With PBE, we obtain for La2YAlO6 (R-3) (remark: doubtful) an effective mass of electrons of 3.25 m_e.
With PET-OMat-S (machine-learned potential), we obtain for Ni4PdSi10 (Immm, #71) a lowest optical-branch frequency at the BZ center (negative for an imaginary mode) of 73.36 1/cm.